Simulation summary

Within DD-PBE0 on HSE06 geometries, W on Hf's site next to Y on Hf's site in monoclinic HfO2 in P21/c (charge 0, spin 1/2, about C1 symmetry) is found to have a combined contribution of all hafnium atoms to the net spin magnetisation of 0.03 electrons, a combined contribution of all oxygen atoms to the net spin magnetisation of 0.22 electrons, a combined contribution of all tungsten atoms to the net spin magnetisation of 0.75 electrons and a combined contribution of all yttrium atoms to the net spin magnetisation of 0.00 electrons.